{"formula": "SrRu2Sn2B", "sg": "P4/mmm, No. 123", "case": "Mössbauer hyperfine parameters of 119Sn", "xc": "r²SCAN", "isomer shift against CaSnO3 or SnO2 (Sn) [mm/s]": 1.76, "quadrupole splitting (Sn) [mm/s]": -0.44, "field gradient Vzz (Sn) [×10²¹ V/m²]": 5.30, "field gradient's asymmetry (Sn)": 0.00}
{"formula": "LaSnO", "sg": "P4/nmm, No. 129", "case": "Mössbauer hyperfine parameters of 119Sn", "xc": "r²SCAN", "isomer shift against CaSnO3 or SnO2 (Sn) [mm/s]": 2.29, "quadrupole splitting (Sn) [mm/s]": 1.97, "field gradient Vzz (Sn) [×10²¹ V/m²]": -23.7, "field gradient's asymmetry (Sn)": 0.00}
{"formula": "Sr2Sn", "sg": "Fm-3m, No. 225", "case": "Mössbauer hyperfine parameters of 119Sn", "xc": "r²SCAN", "isomer shift against CaSnO3 or SnO2 (Sn) [mm/s]": 1.78, "quadrupole splitting (Sn) [mm/s]": 0.00}
{"formula": "Rh2Pt6Sn", "sg": "P4_2/mnm, No. 136", "case": "Mössbauer hyperfine parameters of 119Sn", "xc": "r²SCAN", "isomer shift against CaSnO3 or SnO2 (Sn) [mm/s]": 1.05, "quadrupole splitting (Sn) [mm/s]": -0.31, "field gradient Vzz (Sn) [×10²¹ V/m²]": 3.62, "field gradient's asymmetry (Sn)": 0.53}